First-principles data

Q: What does N12 give for Rh7Zn (space group Fm-3m)?
A: The heat of formation is -0.09 eV/atom.

Task: estimate the DFT (PBEsol) result for Ca2Hf2S3O3 (space group Fmm2).
Answer: heat of formation -2.56 eV/atom

Task: estimate the DFT (PBEsol) result for Ta₅Rh (space group C2/m, monoclinic).
Answer: heat of formation -0.22 eV/atom

Task: estimate the r²SCAN+D3(BJ) result for C18H4I4N4S4 (space group P-1).
Answer: heat of formation 0.12 eV/atom

Q: What does RPA@r²SCAN give for Hf₂Si (space group P6̄2m, hexagonal)?
A: The heat of formation is -0.63 eV/atom.
When Hf2Si (I4/mcm) is measured, the formation enthalpy is -190 kJ/mol, or -0.65 eV/atom (298 K).

Task: estimate the PET-OMat-S (machine-learned potential) result for ZrCrAl₆ (space group P4/mmm, tetragonal).
Answer: heat of formation -0.30 eV/atom

Q: What does rVV10 give for HfVSeTe₃ (space group Pm, monoclinic)?
A: The heat of formation is -0.60 eV/atom.

Q: What does DFT (PBEsol) give for CaCoNiGe2 (space group I-4m2)?
A: The heat of formation is -0.54 eV/atom.

Task: estimate the DFT (PBEsol) result for ordered Ta₀.₅Nb₀.₅Pt₂ (space group P3̄m1, trigonal).
Answer: heat of formation -0.25 eV/atom

Task: estimate the OFR2 result for MoTiSe₄ (space group Cmmm, orthorhombic).
Answer: heat of formation -0.67 eV/atom

Task: estimate the LAK result for HfZr₇C₄O (space group R3m, rhombohedral) (remark: doubtful: it includes the strain energy of another functional's geometry).
Answer: heat of formation -1.13 eV/atom

Task: estimate the LAK result for La₆SiPb₂ (space group Amm2, orthorhombic) (remark: doubtful: it includes the strain energy of another functional's geometry).
Answer: heat of formation -0.55 eV/atom